First-principles data

C26H30Cl2F2N4O2Pd (P-1) was studied in r2SCAN+rVV10, where its volume equals 9.3 Å³/atom. Within DFT (r2SCAN), Pd₅Au₂Ga (I4/mmm) is found to have a colour CIELAB (L*) of 84, a colour CIELAB (a*) of 0.00, a colour CIELAB (b*) of 6 and a colour CIELAB (C*) of 6. V₅Ru₂ (C2/m) was studied in DFT (r2SCAN), where its interband ε2 (3 eV) equals 31 and its interband ε2 (5 eV) equals 11. Within hybrid DFT (HSE06), Nd4Co3O10 (P21/c) (remark: 4f moments left out) is found to have a sizes of the largest moments within atomic spheres (Co) of 2.29 μB. YScMg₁₄ (P4/mmm) was studied in DFT (r2SCAN), where its plasma frequency equals 4.49 eV, its rms Fermi velocity equals 5.89 ×10⁵ m/s, its resistivity times mean free path equals 16.1 ×10⁻¹⁶ Ω m², its lowest plasma frequency equals 3.93 eV, its highest plasma frequency equals 4.75 eV and its resistivity times mean free path along best axis equals 15.0 ×10⁻¹⁶ Ω m². Y₃PdPt₂In₂Sn (Amm2) was studied in DFT (r2SCAN), where its bulk modulus equals 108 GPa. Within DFT (r2SCAN), LaScRh₂Ga₂ (P3̄m1) is found to have a permittivity at 633 nm (ε1) of -3.1 and a permittivity at 633 nm (ε2) of 18. Hf₆ZrTi (Amm2) was studied in DFT (r2SCAN), where its permittivity at 633 nm (ε1) equals 2.7 and its permittivity at 633 nm (ε2) equals 29. Within r2SCAN+rVV10 shifted to the HSE06 gap, Cs₄TeSe (P4/mmm) is found to have a refractive index at long wavelengths of 1.90, an electronic permittivity of 3.61, a refractive index at 589 nm of 2.01, a birefringence at long wavelengths of 0.005, a birefringence at 589 nm of 0.008 and an onset of direct absorption at 1 per μm of 3.16 eV. Ba₃Zr₂VO₉ (C2/m) was studied in r2SCAN+U, where its electrons per atom (filled shells, O 2p) equals 5.1 and its band centre from the valence band top (filled shells, O 2p) equals -2.98 eV. Within DFT (r2SCAN), TiMoPd₆ (Pmm2) is found to have an energy of formation of -0.34 eV/atom. Within DFT (r2SCAN), L12-ordered Cu₃Ag (remark: metallic, and in good metals electrons carry most of the heat) is found to have an electronic thermal conductivity by Wiedemann Franz at 300 K of 290 W/(m K), a bulk over shear modulus of 3.25, a longitudinal sound speed of 4.58 km/s, a transverse sound speed of 2.14 km/s, a mean sound speed of 2.41 km/s, a Debye temperature of 305 K and a minimum lattice thermal conductivity of 0.89 W/(m K). Within DFT (r2SCAN), PtAg₃Au₁₂ (P4/mmm) is found to have a volume of 17.3 Å³/atom. Pd₈AgBi₂ (C2/m) was studied in DFT (r2SCAN), where its nearest neighbours (Pd–Bi) equals 2.70 Å, its nearest neighbours (Pd–Pd) equals 2.74 Å and its nearest neighbours (Pd–Ag) equals 2.78 Å. Ag₂InSe₂S (Cc) was studied in r2SCAN+rVV10, where its resistivity times mean free path along worst axis equals 40.5 ×10⁻¹⁶ Ω m². Within DFT (r2SCAN), manganese monosilicide (MnSi) (P2₁/c) (remark: metallic, and in good metals electrons carry most of the heat) is found to have a bulk over shear modulus of 2.09, a longitudinal sound speed of 7.15 km/s, a transverse sound speed of 3.86 km/s, a mean sound speed of 4.31 km/s, a Debye temperature of 565 K and a minimum lattice thermal conductivity of 1.6 W/(m K). Measurements on MnSi (phase not stated) find a Debye temperature of 660 K (from elastic constants, calculated from measured elastic constants). Within r2SCAN+rVV10, CoSc₇I₁₂ (R3̄) is found to have an energy above hull of 0.0 meV/atom, a cohesive energy of 3.86 eV/atom, a density of 4.87 g/cm³ and a formation energy with spin-orbit coupling of -1.246 eV/atom. Within r2SCAN+rVV10, La₃Se₅ (P6₃/mcm) is found to have an electrons per atom (filled shells, La 5d) of 1.8, an electrons per atom (filled shells, La 4f) of 0.2, a band centre from the Fermi level (filled shells, La 4f) of -2.16 eV, an electrons per atom (filled shells, Se 4p) of 4.5 and a band centre from the Fermi level (filled shells, Se 4p) of -2.85 eV. Tl2PbHfS4 (C2/c) was studied in r2SCAN+rVV10, where its nearest neighbours (Hf–S) equals 2.52 Å, its nearest neighbours (Pb–S) equals 2.92 Å and its nearest neighbours (Tl–S) equals 3.03 Å. C₄H₁₆Cl₆N₂Sn (Pnnm) was studied in r2SCAN+rVV10, where its computed band gap equals 3.39 eV. Within DFT (r2SCAN), Pb₄Y₃BiO₁₄ (R3̄m) is found to have a volume of 14.0 Å³/atom. MgFeV(P₂O₇)₂ (P1) was studied in r2SCAN+U, where its other spins edge below the valence band top equals 1.65 eV and its other spins edge above the conduction band bottom equals 1.89 eV. CrTi3Sn2(PO4)6 (R3) was studied in r2SCAN+U, where its energy of formation equals -2.60 eV/atom. Within DFT (r2SCAN), BaPd₅Bi₂ (Immm) is found to have a reflectance (450 nm) of 46 %, a reflectance (550 nm) of 52 %, a reflectance (633 nm) of 54 % and a reflectance (650 nm) of 55 %.